DFT results

At the DD-RSH-CAM level, a zinc-for-aluminum substitution (Zn_Al) in zincblende AlAs (No. 216) (remark: this charge state isn't settled) shows a distance from the Zn atom to its nearest neighbour, As (charge 0) of 2.45 Å, a displacement of the Zn atom from the lattice site (charge 0) of 0.06 Å, a distance from the Zn atom to its nearest neighbour, As (charge -1) of 2.47 Å and a displacement of the Zn atom from the lattice site (charge -1) of 0.00 Å.